Calculated properties

| Compound | Space group | Case | Functional | Remark | Formation enthalpy [eV atom⁻¹] |
|---|---|---|---|---|---|
| orthorhombic zirconium pentatelluride (ZrTe5) | No. 63 | - | PBEsol | doubtful: it includes the strain energy of another functional's geometry | -0.47 |
| hexagonal LaPtGe | No. 194 | - | PBEsol | - | -1.07 |
| rhombohedral CAl4I6O | No. 160 | - | rVV10 | - | -0.66 |
| HfTiSe2Te2 | Cm | - | r²SCAN+D3(BJ) | - | -1.15 |
| hexagonal Mo2Ru3Ni3 | No. 187 | - | HSE06 | doubtful: it includes the strain energy of another functional's geometry | 0.03 |
| TaMoO5 | Pmma | - | rMS-RPBEl | doubtful: it includes the strain energy of another functional's geometry | -2.06 |
| orthorhombic Hf2WC2N | No. 44 | - | PBEsol | - | -0.91 |
| Ta3Mn5Co3Zn | P3m1 | - | PBEsol | - | -0.22 |
| trigonal Ta2MoSi2C5 | No. 156 | P3m1 atomic arrangement with 21% mixed pairs | PET-OMAD-S (machine-learned potential) | - | 0.13 |
| tetragonal PbHg4S5 | No. 119 | - | AM05 | - | -0.38 |
| trigonal Mo2SbTe3 | No. 164 | - | rev-vdW-DF2 | doubtful: two programs disagree under rev-vdW-DF2 | 0.14 |
| Ag2B2SSe3 | P1 | P1 order with 50% unlike pairs | PET-OMat-S (machine-learned potential) | - | -0.11 |